Crystal  Space group  Method  Average volume per atom [Å3/atom]
scandium tin sulfide Sc5SnS4  C2/m  r²SCAN  19.2